First-principles data

When Nb₃Sb₃Te₄ (space group I-42m) is calculated with HSE06, the calculated band gap is 0.00 eV. We ran r2SCAN on ZrNi3P2 (space group C2/m) and found that its energy of the cheapest swap of two unlike atoms is 2.99 eV. When Ruddlesden-Popper Sr₂ZrO₄ (space group I4/mmm) is calculated with r2SCAN+rVV10, the bulk modulus is 132 GPa. We ran PBEsol on Y₂Ge (10-10) (space group P-62m) and found that its surface energy is 1.08 J/m². When Mn₃WO₆ (11-20) (space group R-3) is calculated with HSE06, as a correction to r2SCAN+rVV10 (remark: about 0.8 eV less on a face of like energy), the ionisation energy by HSE06 is 5.64 eV and the electron affinity by HSE06 at the most stable face is 2.95 eV. When Ca10Si3O12(SO4)3F2 (fluorellestadite, P63/m) is measured, the density is 3.03 g/cm³. When Ca₁₀Si₃O₁₂(SO₄)₃F₂ (space group P-6) is calculated with r2SCAN, the density is 3.14 g/cm³, the energy above competing phases is 11 meV/atom and the cohesive energy is 5.69 eV/atom. When Sr₄BiNbV₆O₂₂ (space group P1) is calculated with r2SCAN, the density is 4.57 g/cm³, the energy above competing phases is 45 meV/atom and the cohesive energy is 5.92 eV/atom. When a sodium interstitial in AgCuHgGeTe₄ (space group I-4) is calculated with the study of a defect (r2SCAN, against HSE06's band edges), the defect's formation energy in mid-gap, under the growth that favours it is 0.71 eV and the interstitial's formation energy in mid-gap, from its element is -1.14 eV. We ran r2SCAN+rVV10 on TiNi2Cu (space group Pmmn) and found that its shear modulus is 75 GPa and its Young's modulus is 199 GPa. When Nb5Si3 (I4/mcm) is measured, the Young's modulus is 330 GPa. We ran r2SCAN on Nb₅Si₃ (space group I4/mcm) and found that its shear modulus is 135 GPa and its Young's modulus is 332 GPa. We ran a fit to the RPA's screening (on r2SCAN's bands) on HgAu4Ge2S7 (space group Cc) and found that its inverse range of the screening is 1.25 Å⁻¹. We ran HSE06 on ordered Cd₀.₈Zn₀.₂Se (space group R3m) and found that its calculated band gap is 1.52 eV.